Calculated properties

monoclinic Ba3Sb (space group C2/m) | r²SCAN+rVV10 | plasma frequency along a: 0.86 eV | plasma frequency along b: 0.55 eV | plasma frequency along c: 0.66 eV | highest plasma frequency of any direction: 0.87 eV
tetragonal BaScSi (space group P4/nmm) | r²SCAN+rVV10 | plasma frequency along a: 2.12 eV | plasma frequency along b: 2.12 eV | plasma frequency along c: 2.04 eV | highest plasma frequency of any direction: 2.12 eV
monoclinic PtSe4 (space group P21/c) | r²SCAN+rVV10 | plasma frequency along a: 1.47 eV | plasma frequency along b: 1.69 eV | plasma frequency along c: 1.65 eV | highest plasma frequency of any direction: 1.71 eV
monoclinic Sc3Se2S2 (space group C2/m) | r²SCAN+rVV10 | plasma frequency along a: 2.97 eV | plasma frequency along b: 3.38 eV | plasma frequency along c: 3.04 eV | highest plasma frequency of any direction: 3.38 eV
orthorhombic Ba4Pt (space group Cmmm) | r²SCAN+rVV10 | plasma frequency along a: 1.81 eV | plasma frequency along b: 2.14 eV | plasma frequency along c: 2.21 eV | highest plasma frequency of any direction: 2.21 eV
trigonal Sn2Se3 (tin sesquiselenide) (space group P-3m1) | r²SCAN+rVV10 | plasma frequency along a: 2.99 eV | plasma frequency along b: 2.99 eV | plasma frequency along c: 2.55 eV | highest plasma frequency of any direction: 2.99 eV
Zn3SbTe2 (space group P3m1) | r²SCAN+rVV10 | plasma frequency along a: 3.19 eV | plasma frequency along b: 3.19 eV | plasma frequency along c: 1.92 eV | highest plasma frequency of any direction: 3.19 eV
Hg3SbO2F6 (space group R-3m) | r²SCAN+rVV10 | plasma frequency along a: 3.46 eV | plasma frequency along b: 3.46 eV | plasma frequency along c: 1.57 eV | highest plasma frequency of any direction: 3.46 eV
TaCr2 (space group Fd-3m) | r²SCAN+rVV10 | plasma frequency along a: 4.18 eV | plasma frequency along b: 4.18 eV | plasma frequency along c: 4.18 eV | highest plasma frequency of any direction: 4.18 eV